Simulation summary

Calculations on KAgTa2N4 (space group P-3m1) with HSE06 yield a magnetization M of 0.00 μB/atom.

Calculations on w-boron nitride (space group P6_3mc) with r2SCAN+rVV10 yield a magnetization M of 0.00 μB/atom.

Calculations on Na2ZnSn5 (space group C2) with r2SCAN yield a magnetization M of 0.00 μB/atom.

Calculations on molybdic oxide (space group P2_12_12_1) with HSE06 yield a magnetization M of 0.00 μB/atom.

Calculations on CaCd2 (space group P63/mmc) with r2SCAN yield a magnetization M of 0.00 μB/atom.

With r2SCAN, we obtain for Ba2GaNbO6 (space group Fm-3m) a magnetization M of 0.00 μB/atom.

Calculations on CaYPS (space group R3m) with r2SCAN+rVV10 yield a magnetization M of 0.00 μB/atom.

With r2SCAN+rVV10, we obtain for Hg2SbAs (space group Pca2_1) a magnetization M of 0.00 μB/atom.

Calculations on NiAs-type nickel monotelluride (space group P6_3/mmc) with r2SCAN+rVV10 yield a magnetization M of 0.00 μB/atom.

Calculations on Bi5Al2O12 (space group C2/m) with r2SCAN (remark: the magnetic order is undecided) yield a magnetization M of 0.05 μB/atom.

With r2SCAN+rVV10, we obtain for V2Mo3O14 (space group C2) a magnetization M of 0.00 μB/atom.

With r2SCAN, we obtain for MgHf2N3 (space group C2/m) a magnetization M of 0.00 μB/atom.

Calculations on Ti2Ta2Ga5Sb3 (space group P2) with r2SCAN+rVV10 yield a magnetization M of 0.00 μB/atom.

Calculations on K4Dy3BiS8 (space group R-3m) with r2SCAN (remark: 4f moments left out) yield a magnetization M of 0.00 μB/atom.

With r2SCAN, we obtain for PbHfO4 (space group Cmmm) a magnetization M of 0.00 μB/atom.

Calculations on Hf3ReRh2 (space group P4/mmm) with r2SCAN yield a magnetization M of 0.00 μB/atom.

Calculations on Ag2PdO2 (space group Immm) with HSE06+D3 yield a magnetization M of 0.00 μB/atom.

With r2SCAN, we obtain for ErHgTl (space group P6_3mc) (remark: 4f moments left out) a magnetization M of 0.00 μB/atom.

With r2SCAN, we obtain for CuPd2Ir3O6 (space group P-3m1) a magnetization M of 0.00 μB/atom.

With PBEsol, we obtain for Hf2Ir5AlB2 (space group P4/mbm) a magnetization M of 0.00 μB/atom.

Calculations on Pb2Re2O9 (space group I-4) with r2SCAN yield a magnetization M of 0.00 μB/atom.

With r2SCAN, we obtain for vanadium antimonate (space group C2/c) a magnetization M of 0.00 μB/atom.

With r2SCAN, we obtain for Mn2BeB7 (space group Pm) a magnetization M of 0.00 μB/atom.

With r2SCAN, we obtain for Ba5Hf2W2O15 (space group P-3m1) a magnetization M of 0.00 μB/atom.